{"formula": "GeO2 with an amorphous structure", "case": "reaction Ge-O + NH3 → Ge-NH2 + H-O of one molecule with one Ge-O bond, state: pre-reaction complex, site: one bond selected for low TS energy, length: 1.77 Å, attacked Ge neighbours: 4 O, leaving O neighbours: 2 Ge, bond angle at leaving O: 114°", "xc": "r²SCAN+rVV10", "remark": "a learned potential made the glass", "internuclear distance r between the attacked germanium and the leaving oxygen [Å]": 1.88, "Ge(attacked)–N(molecule) distance [Å]": 1.98, "separation between the incoming molecule's N and the transferred H [Å]": 1.02, "distance between the leaving-group oxygen and the transferring hydrogen [Å]": 2.25}